compound, case, functional, remark, result
*Mo((CH₃)₃CN)2 → *Mo((CH₃)₃CN) + *(CH₃)₃CN over Mo(321), -, optB88-vdW//rev-vdW-DF2, the same calculation in rev-vdW-DF2 missed its lab check, activation energy from the adsorbed reactant 0.63 eV
amorphous SiO₂ with 4.1×10¹⁴ OH/cm², "reaction O-H* + HfCl4 → O-HfCl3* + HCl at a full inhibitor layer of 2,2,6,6-tetramethyl-3,5-heptanedione (enol) (bound by Hthd + OH* → C11H19O2* + H2O; 1.4 per nm²), slab cell with a surface area of 1.45 nm²", HSE06-D3(BJ)//r2SCAN+rVV10, not checked against measurements; a higher saddle may lie on the way; an unconfirmed saddle; one patch of a glass that a learned potential made; the reference layer relaxed to a lower form; the slab has a lower form, "E_TS − E(separated reactants) -0.44 eV; activation energy from the adsorbed state 0.64 eV; shift of the transition-state energy by the inhibitor, inhibited less uninhibited surface, each at its best site 0.29 eV"
complex of AlClF₂ with Al(CH₃)₂F formed when AlF₃ and Al(CH₃)₂Cl exchange ligands in the gas phase, in the singlet electronic state, PBE0-D3(BJ)//ωB97X-D3(BJ), not checked against measurements, enthalpy change from the free reactants at 298 K -195.0 kJ/mol
substitutional nitrogen impurity (N_O) in amorphous In-Ga-Zn-O of composition In:Ga:Zn = 2:1:1, "mean of 3 sites, coordination of the replaced O: 3 In + 1 Zn", DFT-HSE06, "a learned potential made the glass; not checked against measurements, and a related check on crystals missed; a single hole may be bound too weakly", (0/-) thermodynamic transition level below the conduction band edge 1.06 eV; (0/-) thermodynamic transition level above the valence band edge 1.26 eV
amorphous Al₂O₃ with 7.2 F atoms/nm², "intact adsorbed AlMe2Cl, θ = 0.90 nm⁻²", r2SCAN on r2SCAN+rVV10 geometries, "one small patch, and a learned potential made the glass; the surface is metastable, as it has a lower form; a bond of the surface opens", adsorbate-induced vacuum level shift relative to the adsorbate-free surface -0.14 eV
3C-SiC (space group F-43m) doped with 3.0×10²¹ cm⁻³ Al occupying 6.25% of the Si sites, "periodic dopants in the neutral charge state, lattice vectors of the r2SCAN-relaxed undoped host, spin-orbit effects omitted", DFT-r2SCAN, not checked against measurements, E_V − E_F (undoped host with the same number of holes in jellium) 0.261 eV
zinc-blende Si₀.₅Ge₀.₅, "B_Ge–Hᵢ pair, an ordered alloy, charge -1, spin 1/2, about C3v symmetry, nucleus: B with 1 H at 1.32 Å and 3 Si at 2.05 Å, part of the defect, 3.06 Å from the atom with the most spin", DFT-HSE06, this charge is never the stable one; probably depends on the cell's size; in a test radical the isotropic part was over 25% off the all-electron value, isotropic ¹¹B hyperfine coupling constant 72.2 MHz; dipolar hyperfine coupling T of ¹¹B (A∥ = a_iso + 2T) 7.54 MHz
a-InGaZnO₄ at a low density of 5.24 g/cm³, "In atom (bonded to 5 O; 2.44 Å from the defect) at an O vacancy holding one H (charge +1; as H on metal; the missing O was bonded to 2 In and 1 Ga; nearest metals Ga at 1.8 Å, In at 2.3 Å, In at 2.4 Å, Ga at 3.3 Å and In at 3.4 Å)", HSE06 on r2SCAN geometries, "such values missed their lab check, which had only other elements; a learned potential made the glass", C_Q(¹¹⁵In) 301 MHz
a-AuAl₂, liquid-quenched, DFT-PBEsol, a learned potential made the glass, g(E_F) 0.32 states/(eV atom); energy above the Fm-3m crystal 0.217 eV/atom
amorphous HfO₂ with 6.7×10¹⁴ OH/cm², "reaction [C4H10O3P]H* + Ru(EtCp)2 → [C4H10O3P]Ru(EtCp)* + EtCpH (Ru(EtCp)2 = bis(ethylcyclopentadienyl)ruthenium) at a full inhibitor layer of butylphosphonic acid (bound by BuPO3H2 + OH* → PC4H10O3* + H2O; 3.3 per nm²), supercell area 1.19 nm², p_gas = 10 Pa", transition-state theory on r2SCAN+rVV10, "not checked against measurements; from a constrained structure, not a true saddle; one patch of a glass that a learned potential made; with estimated vibrations", "log10 of net reaction events per site per second at 150 °C, disregarding competing reactions -25.9; log10 of net reaction events per site per second at 250 °C, disregarding competing reactions -21.3; log10 of net reaction events per site per second at 350 °C, disregarding competing reactions -18.2"
gas-phase abstraction pathway from BCl₃ + SiH₃ to BCl₂ + SiH₃Cl, -, ωB97X-D3(BJ), -, r(Si–Cl) for the bond formed in the second product 2.05 angstrom; Mayer bond order of the new Si-Cl bond in the second product 1.13; Hirshfeld charge on Si in the second product 0.34 e
SiFI₃* → SiFI₂* + I* on the Si-terminated NbSi₂(10-12) surface, -, harmonic transition-state theory on RPBE//rev-vdW-DF2, -, log10 of the backward rate constant in site⁻¹ s⁻¹ at 300 °C and unit coverages 0.6; base-10 logarithm of the reactive sticking coefficient at 300 °C -8.2